First-principles data

With the learned potential PET-MAD (on structures that it relaxed and DFT didn't), we obtain for Li2Ti3S6 (R-3) (ion: Li, by: vacancy) a migration barrier for Li by vacancies, by a learned potential of 0.41 eV and a migration barrier for Li by vacancies in all three directions, by a learned potential of 4.35 eV.